Computed values

DFT (PBEsol) predicts that tetragonal SnNbBa₂O₆ [P4/mmm] has a lattice parameter a of 4.127 Å and a cell length c of 8.332 Å. PET-MAD-S 1.6 (machine-learned potential) gives rhombohedral Ga₂CS (112̄0) [R3m] (5.3 Å film) a surface energy of 1.21 J m⁻². PBE+D3(BJ) gives SnGe3 [R3m] a density of states within about 0.4 eV of the Fermi energy of 0.078 states/eV per atom. DFT (PBEsol) predicts that cotunnite-type CaH₂ has a theoretical bandgap of 2.83 eV. DFT (PBEsol) predicts that cubic K₂SiF₆ (110) (5.7 Å film) has a surface energy of 0.17 J m⁻². rVV10 predicts that orthorhombic CoB (100) [Pnma] (10.2 Å film) (remark: doubtful) has a density of states within about 0.2 eV of the Fermi energy of 0.588 states/eV per atom. AM05 predicts that a neutral Li interstitial in tetragonal SrTiO3 [I4/mcm] (40-atom cell, from the pure elements) (remark: doubtful: it includes the strain energy of another functional's geometry) has a formation enthalpy of 1.11 eV. DFT (PBEsol) predicts that Cl substituting for Se (next to 1 Bi and 2 Sb) in a sheet of BiSbSe2Te (1 in 8) (remark: doubtful) has a work function φ of 4.64 eV.